Simulation summary

Compound & System & Functional & Remark & a-axis length [Å] & Unit-cell dimension along the c axis [Å] \\
\hline
wurtzite GaN with Gd on 33.3% of the cation sites & (0001) film at -2% biaxial strain, one quasi-random Ga32Gd16N48 cell & LDA & not checked against measurements & 3.306 & 5.412 \\